Calculated properties

According to HSE06 on r²SCAN geometries, an O atom (bonded to 2 In and 1 Zn; to 2 In and 2 Zn without the defect; 3.19 Å from the defect) at an O vacancy (charge +2; the missing O was bonded to 1 In, 1 Ga and 1 Zn; nearest metals Ga at 2.2 Å, In at 2.3 Å, Zn at 2.3 Å, Zn at 2.7 Å and Zn at 3.2 Å) in a-InGaZnO<sub>4</sub> obtained at a quenching rate of 3 K ps⁻¹ (remark: such values missed their lab check; a learned potential made the glass) has a quadrupole coupling C_Q of ¹⁷O of 4.58 MHz.